First-principles data

DFT-PBEsol run on YCu2Si2 in I4/mmm finished: shear modulus of elasticity = 80 GPa, elastic modulus = 198 GPa
r2SCAN+rVV10 run on PaVO₅ in C2/c finished: E_form = -3.18 eV per atom